Calculated properties

* non-crystalline In-Zn oxide of metal composition In:Zn = 1:3, In atom (with a share of the trapped electrons; neighbours O at 2.12, 2.14, 2.23 and 2.27 Å; nearest metal Zn at 2.65 Å; 2.04 Å from the defect) at an O vacancy holding one H (charge -1; as H on metal; the missing O was bonded to 1 In and 3 Zn; nearest metals Zn at 1.5 Å, Zn at 1.8 Å, In at 2.0 Å, Zn at 2.5 Å and Zn at 3.1 Å): HSE06 on r2SCAN geometries (remark: such values missed their lab check, which had only other elements; a learned potential made the glass; it may ionize in a larger cell; metals trap two of the electrons, and in HSE06 such forms are almost never as stable as charge +1) nuclear quadrupole interaction constant C_Q(¹¹⁵In) -213 MHz, electric-field-gradient (EFG) asymmetry η 0.70
* amorphous InGaZnO_x (In/Ga/Zn molar ratio 5/1/3), In atom (bonded to 5 O; 3.78 Å from the defect) at an O vacancy holding one H (charge +1; as H on metal; the missing O was bonded to 3 In and 1 Zn; nearest metals Zn at 1.6 Å, In at 2.1 Å, In at 2.6 Å, Zn at 3.0 Å and In at 3.0 Å): HSE06 on r2SCAN geometries (remark: such values missed their lab check, which had only other elements; a learned potential made the glass) nuclear quadrupole interaction constant C_Q(¹¹⁵In) -231 MHz
* non-crystalline In-Ga oxide of metal composition In:Ga = 3:1, In atom (bonded to 5 O; to 6 O without the defect; 2.32 Å from the defect) at an O vacancy (charge +2; the missing O was bonded to 3 In and 1 Ga; nearest metals In at 2.2 Å, Ga at 2.3 Å, In at 2.3 Å, In at 2.8 Å and Ga at 3.1 Å): LAK on r2SCAN geometries (remark: such values missed their lab check, which had only other elements; a learned potential made the glass; the sign means little, as η is near 1) nuclear quadrupole interaction constant C_Q(¹¹⁵In) 342 MHz
* amorphous InGaZnO4 (cooled at 3 K/ps), In atom (bonded to 6 O; 3.40 Å from the defect) at an O vacancy holding one H (charge -1; as H on metal; the missing O was bonded to 3 Ga; nearest metals Ga at 1.9 Å, Ga at 2.4 Å, Ga at 2.5 Å, Ga at 2.7 Å and Zn at 3.4 Å): LAK on r2SCAN geometries (remark: such values missed their lab check, which had only other elements; a learned potential made the glass; it may ionize in a larger cell; metals trap two of the electrons, and in HSE06 such forms are almost never as stable as charge +1) nuclear quadrupole interaction constant C_Q(¹¹⁵In) -212 MHz
* amorphous In-Ga-Zn oxide (In:Ga:Zn = 2:1:2), In atom (bonded to 6 O; 3.83 Å from the defect) at interstitial H (charge -1; as H on metal; nearest metals In at 1.9 Å, In at 2.0 Å, Zn at 3.1 Å, Zn at 3.3 Å and Zn at 3.5 Å): LAK on r2SCAN geometries (remark: such values missed their lab check, which had only other elements; a learned potential made the glass; usually not the lowest form at this charge; includes a lasting rearrangement of the glass) nuclear quadrupole interaction constant C_Q(¹¹⁵In) 308 MHz
* amorphous In-Ga-Zn oxide (In:Ga:Zn = 10:1:1), In atom (bonded to 4 O and 1 H; to 5 O without the defect; 1.95 Å from the defect) at an O vacancy holding two H (charge 0; as two H on metals; the missing O was bonded to 3 In; nearest metals In at 1.7 Å, In at 2.3 Å, In at 2.3 Å, In at 3.1 Å and In at 3.6 Å): HSE06 on r2SCAN geometries (remark: such values missed their lab check, which had only other elements; a learned potential made the glass) nuclear quadrupole interaction constant C_Q(¹¹⁵In) 262 MHz
* non-crystalline In-Ga oxide of metal composition In:Ga = 2:1, In atom (bonded to 6 O at 2.16 to 2.31 Å), defect-free, quenched sample 1: HSE06 on r2SCAN geometries (remark: such values missed their lab check, which had only other elements; a learned potential made the glass) nuclear quadrupole interaction constant C_Q(¹¹⁵In) -97 MHz
* amorphous In-Zn oxide (In:Zn = 1:1), In atom (bonded to 6 O; 3.38 Å from the defect) at an O vacancy (charge +2; the missing O was bonded to 4 In; nearest metals In at 2.1 Å, In at 2.3 Å, In at 2.3 Å, In at 2.6 Å and Zn at 3.0 Å): r2SCAN (remark: such values missed their lab check, which had only other elements; a learned potential made the glass) nuclear quadrupole interaction constant C_Q(¹¹⁵In) 121 MHz, electric-field-gradient (EFG) asymmetry η 0.80
* amorphous In-Ga-Zn oxide (In:Ga:Zn = 2:2:1), In atom (with a share of the trapped electrons; neighbours O at 2.11, 2.19, 2.22 and 2.24 Å; nearest metal In at 2.86 Å; 2.38 Å from the defect) at interstitial H (charge -1; as a hydroxyl; nearest metals Ga at 2.3 Å, In at 2.4 Å, In at 2.4 Å, Zn at 2.5 Å and Ga at 2.5 Å): r2SCAN (remark: such values missed their lab check, which had only other elements; a learned potential made the glass; it may ionize in a larger cell; metals trap two of the electrons, and in HSE06 such forms are almost never as stable as charge +1) nuclear quadrupole interaction constant C_Q(¹¹⁵In) 245 MHz, electric-field-gradient (EFG) asymmetry η 0.26
* amorphous InGaZnO_x (In/Ga/Zn molar ratio 2/1/3), In atom (bonded to 5 O; to 6 O without the defect; 2.09 Å from the defect) at an O vacancy (charge +2; the missing O was bonded to 1 In, 1 Ga and 2 Zn; nearest metals Zn at 1.8 Å, In at 2.1 Å, Zn at 2.5 Å, Ga at 2.7 Å and Zn at 3.1 Å): r2SCAN (remark: such values missed their lab check, which had only other elements; a learned potential made the glass; includes a lasting rearrangement of the glass) nuclear quadrupole interaction constant C_Q(¹¹⁵In) 87 MHz, electric-field-gradient (EFG) asymmetry η 0.20
* amorphous InGaZnO_x (In/Ga/Zn molar ratio 1/1/4), In atom (bonded to 5 O; to 6 O without the defect; 2.55 Å from the defect) at an O vacancy holding two H (charge 0; as two H on metals; the missing O was bonded to 1 In and 3 Zn; nearest metals Zn at 1.9 Å, Zn at 2.1 Å, Zn at 2.3 Å, In at 2.6 Å and Zn at 3.1 Å): HSE06 on r2SCAN geometries (remark: such values missed their lab check, which had only other elements; a learned potential made the glass) nuclear quadrupole interaction constant C_Q(¹¹⁵In) 145 MHz
* amorphous In-Ga-Zn oxide (In:Ga:Zn = 4:1:1), In atom (bonded to 7 O at 2.17 to 2.63 Å), defect-free, quenched sample 4: r2SCAN (remark: such values missed their lab check, which had only other elements; a learned potential made the glass; the sign means little, as η is near 1) nuclear quadrupole interaction constant C_Q(¹¹⁵In) 157 MHz, electric-field-gradient (EFG) asymmetry η 0.98